HSE06 (with PBE's spin-orbit coupling added) run on BiCuSCl2 (space group Cmcm), gap: HSE06, wavelength: 1550, thickness: 500 finished: calculated band gap indirectness with SOC (E_dir − Eg) = 0.01 eV
HSE06 (with PBE's spin-orbit coupling added) run on TlSe-type thallium indium disulfide (space group I4/mcm), gap: HSE06, wavelength: 589, thickness: 500 finished: calculated band gap indirectness with SOC (E_dir − Eg) = 0.00 eV